Co₃Pt [Pmm2]; DFT (r2SCAN); magnetic moment 1.51 μB per atom
NiPd2Cd [P4/mmm]; DFT (PBEsol); density 10.97 g/cm³; energy above competing phases 132 meV/atom; states at Fermi level 0.91 per eV per atom
InGaGe₂Te [Imma]; r2SCAN+rVV10; shear modulus 27 GPa; Young's modulus 69 GPa
Gd₂Zn₂O₅ [I-42d]; DFT (r2SCAN); density 6.96 g/cm³; energy above competing phases 143 meV/atom; cohesive energy 5.45 eV/atom
Co₂RhSi [Cmcm]; DFT (r2SCAN); magnetic moment 0.00 μB per atom
Na₂Ga₂Te₃ [R32]; r2SCANh; theoretical band gap 2.18 eV
ScCo₄Be₈ [I4/mmm]; DFT (r2SCAN); shear modulus 114 GPa; Young's modulus 269 GPa
CuGaGeP3 [P2221]; r2SCAN+rVV10; volume 18.9 Å³ per atom
LiInGe₂P₄ [I-4]; hybrid DFT (HSE06); magnetic moment 0.00 μB per atom
Cs₄SrCdTe₄ [I222]; r2SCAN+rVV10; volume 47.9 Å³ per atom
La₂GeTe₄ [Pnma]; r2SCAN+rVV10; formation energy -1.25 eV per atom
Sn₄Si [P-6m2]; DFT (r2SCAN); theoretical least direct gap 0.72 eV